magnesium silicon arsenide in P3m1
functional: PBEsol
cell volume per atom: 24 A^3/atom

α-CsSnI3 in Pm-3m, +1.2% uniaxial strain along [111]
functional: WC
calculated band gap: 0.2 eV

NaLiAg2In4S8 in C2, +3% biaxial strain in the (001) plane
functional: PBEsol+D3(BJ)
remark: doubtful: it includes the strain energy of another functional's geometry
elastic strain energy: 14.00 meV per atom

Al₄AsPSb₂ in Fmm2
functional: PET-OMat-S (machine-learned potential)
speed of sound (longitudinal, polycrystalline): 5.366 km s⁻¹
polycrystalline shear wave velocity: 3.070 km s⁻¹
Debye characteristic temperature from elastic data: 343.4 K

Cs₆OBr₄ in R3̄c, under biaxial strain of -2.25% in the (101̄0) plane, other dimensions fixed
functional: PBEsol
avg. NN distance r_NN: 3.094 Å
d_min(Cs–first shell): 2.826 Å
maximum first-shell bond length around cesium: 2.844 Å

Sr₃Ti₂SnO₉ in P4/mmm, uniaxial strain ε = -1.6% along [001]
functional: rigid-ion Morse (force field)
cell volume per atom: 12 A^3/atom

SnSiGe2 in P-4m2
functional: r2SCAN+SOC
remark: doubtful: it includes the strain energy of another functional's geometry
E_f: 0.1 eV per atom

WMoS₄, 2D sheet, in-plane uniaxial ε = +1%, ⊥ shortest lattice translation
functional: PBE
VBM depth below vacuum: 5.8 eV

Ga7N4P3 in R3m, +3% uniaxial strain along [0001]
functional: PBEsol
lattice parameter along the a axis: 3.435 Å
c: 61.87 Å
crystallographic density D_x: 5.019 g/cm^3
avg. NN distance r_NN: 2.078 Å
d_min(P–first shell): 2.249 Å
maximum first-shell bond length around phosphorus: 2.421 Å

Ti₂Al₃C₄ in P6₃/mmc
functional: LAK
remark: doubtful: it includes the strain energy of another functional's geometry
E_f: -0.5 eV per atom

CdHgTe2 in P-4m2
functional: PBE
lattice parameter along the a axis: 4.688 Å
c: 6.608 Å
crystallographic density D_x: 6.496 g/cm^3
avg. NN distance r_NN: 2.863 Å

cadmium orthostannate in Pbam
functional: PBE
remark: without LO-TO splitting
highest optical phonon frequency at Γ: 567 cm-1